cubic IrAl in Pm-3m, helium trapped by the aluminum vacancy
functional: RPBE on rescaled r2SCAN geometries
remark: not checked against measurements; the real crystal is probably full of vacancies, unlike this ideal one
log10 of the vacancy concentration per host atom required to trap 50% of the He at 100 °C: -54.0
log10 of the vacancy concentration per host atom required to trap 50% of the He at 400 °C: -29.7
log10 of the vacancy concentration per host atom required to trap 50% of the He at 800 °C: -18.5